DFT results

Ga8Ge (Fmmm) was studied in r2SCAN, from the optical spectrum, where its plasma energy of the free electrons equals 9.53 eV. Within r2SCAN+rVV10, from the optical spectrum, ThTe2S (Cmcm) is found to have a plasma energy of the free electrons of 5.57 eV. Within r2SCAN+D4, from the optical spectrum, Sb5Te4 (P-3m1) is found to have a plasma energy of the free electrons of 4.36 eV. Within r2SCAN, from the optical spectrum, Ti5N6 (C2/m) is found to have a plasma energy of the free electrons of 4.43 eV.